Computed values

one hydrogen atom at an oxygen vacancy site in a-InGaZnO₄ (cooling rate of 270 K/ps) (charge 0, with H bonded to In at 1.88 Å, Ga at 2.08 Å, In at 2.32 Å, and 2.72 Å from the nearest O) was studied in r2SCAN meta-GGA (remark: a learned potential made the glass), where its Bader charge on H equals -0.40 e.